DFT results

DFT-r2SCAN predicts that Sr2AgAu3Ga4 in P-4m2, No. 115 has an imaginary part of the dielectric constant due to interband transitions at 3 eV of 5.5 and an imaginary part of the dielectric constant due to interband transitions at 5 eV of 5.9.
DFT-r2SCAN predicts that Ta2VCo9 in P4/mmm, No. 123 has an imaginary part of the dielectric constant due to interband transitions at 3 eV of 32 and an imaginary part of the dielectric constant due to interband transitions at 5 eV of 7.9.
DFT-r2SCAN gives Sc5InAl4 in P4/mmm, No. 123 an imaginary part of the dielectric constant due to interband transitions at 0.5 eV of 22, an imaginary part of the dielectric constant due to interband transitions at 0.75 eV of 19, an imaginary part of the dielectric constant due to interband transitions at 1 eV of 23, an imaginary part of the dielectric constant due to interband transitions at 1.25 eV of 30, an imaginary part of the dielectric constant due to interband transitions at 1.5 eV of 36 and an imaginary part of the dielectric constant due to interband transitions at 2 eV of 27.
DFT-r2SCAN predicts that Ba2PdGa3 in Fmmm, No. 69 has an imaginary part of the dielectric constant due to interband transitions at 0.5 eV of 36, an imaginary part of the dielectric constant due to interband transitions at 0.75 eV of 30, an imaginary part of the dielectric constant due to interband transitions at 1 eV of 25, an imaginary part of the dielectric constant due to interband transitions at 1.25 eV of 26, an imaginary part of the dielectric constant due to interband transitions at 1.5 eV of 22 and an imaginary part of the dielectric constant due to interband transitions at 2 eV of 9.4.
DFT-r2SCAN predicts that HoAsSe in Pnma, No. 62 has an imaginary part of the dielectric constant due to interband transitions at 3 eV of 6.1 and an imaginary part of the dielectric constant due to interband transitions at 5 eV of 10.
DFT-r2SCAN predicts that Pt3Pb2Se2 in Cmcm, No. 63 has an imaginary part of the dielectric constant due to interband transitions at 3 eV of 14 and an imaginary part of the dielectric constant due to interband transitions at 5 eV of 7.1.
DFT-r2SCAN predicts that LuNiGe3 in Cmmm, No. 65 has an imaginary part of the dielectric constant due to interband transitions at 0.5 eV of 32, an imaginary part of the dielectric constant due to interband transitions at 0.75 eV of 28, an imaginary part of the dielectric constant due to interband transitions at 1 eV of 22, an imaginary part of the dielectric constant due to interband transitions at 1.25 eV of 26, an imaginary part of the dielectric constant due to interband transitions at 1.5 eV of 26 and an imaginary part of the dielectric constant due to interband transitions at 2 eV of 22.
DFT-r2SCAN gives Mg3Ni2Sn in Fd-3m an imaginary part of the dielectric constant due to interband transitions at 0.5 eV of 23, an imaginary part of the dielectric constant due to interband transitions at 0.75 eV of 40, an imaginary part of the dielectric constant due to interband transitions at 1 eV of 38, an imaginary part of the dielectric constant due to interband transitions at 1.25 eV of 42, an imaginary part of the dielectric constant due to interband transitions at 1.5 eV of 40 and an imaginary part of the dielectric constant due to interband transitions at 2 eV of 21.
DFT-r2SCAN predicts that La2Ir3Si5 in Ibam, No. 72 has an imaginary part of the dielectric constant due to interband transitions at 3 eV of 14 and an imaginary part of the dielectric constant due to interband transitions at 5 eV of 11.
DFT-r2SCAN gives CaCuAu in P-6m2, No. 187 an imaginary part of the dielectric constant due to interband transitions at 3 eV of 9.4 and an imaginary part of the dielectric constant due to interband transitions at 5 eV of 3.1.
DFT-r2SCAN gives Ni2CuZn8 in C2/m an imaginary part of the dielectric constant due to interband transitions at 0.5 eV of 79, an imaginary part of the dielectric constant due to interband transitions at 0.75 eV of 43, an imaginary part of the dielectric constant due to interband transitions at 1 eV of 24, an imaginary part of the dielectric constant due to interband transitions at 1.25 eV of 18, an imaginary part of the dielectric constant due to interband transitions at 1.5 eV of 18 and an imaginary part of the dielectric constant due to interband transitions at 2 eV of 21.
DFT-r2SCAN gives PrPd2Si in Pnma an imaginary part of the dielectric constant due to interband transitions at 3 eV of 12 and an imaginary part of the dielectric constant due to interband transitions at 5 eV of 7.8.
DFT-r2SCAN predicts that MgCu2Zn9 in P6/mmm, No. 191 has an imaginary part of the dielectric constant due to interband transitions at 0.5 eV of 91, an imaginary part of the dielectric constant due to interband transitions at 0.75 eV of 46, an imaginary part of the dielectric constant due to interband transitions at 1 eV of 34, an imaginary part of the dielectric constant due to interband transitions at 1.25 eV of 39, an imaginary part of the dielectric constant due to interband transitions at 1.5 eV of 29 and an imaginary part of the dielectric constant due to interband transitions at 2 eV of 24.
DFT-r2SCAN predicts that Mg3AgAu12 in P4/mmm has an imaginary part of the dielectric constant due to interband transitions at 0.5 eV of 69, an imaginary part of the dielectric constant due to interband transitions at 0.75 eV of 31, an imaginary part of the dielectric constant due to interband transitions at 1 eV of 13, an imaginary part of the dielectric constant due to interband transitions at 1.25 eV of 7.3, an imaginary part of the dielectric constant due to interband transitions at 1.5 eV of 4.8 and an imaginary part of the dielectric constant due to interband transitions at 2 eV of 4.6.
DFT-r2SCAN gives Ca2Au4AlSi3 in P-4m2, No. 115 an imaginary part of the dielectric constant due to interband transitions at 3 eV of 11 and an imaginary part of the dielectric constant due to interband transitions at 5 eV of 6.1.
DFT-r2SCAN predicts that ScHfRu2 in P4/mmm, No. 123 has an imaginary part of the dielectric constant due to interband transitions at 3 eV of 15 and an imaginary part of the dielectric constant due to interband transitions at 5 eV of 15.